Q³ α-cristobalite SiO2(101) surface (4.9 SiOH nm⁻²), gain peak (mostly the symmetric C-H stretch of CH2 bonded to C and Mo) in the infrared difference spectrum (after less before, reacting groups only, field normal to the surface, 20 cm-1 line width) of the step O-MoCl4* + AlEt3 → O-MoEtCl3* + AlEt2Cl (earlier: MoCl5 binds at O-H and loses Cl as HCl), simulation cell of 1.6 nm²; r2SCAN+rVV10 (remark: such values missed their lab check in r2SCAN+rVV10; the product may have lower forms); harmonic vibrational wavenumber ν̃ 3052 1/cm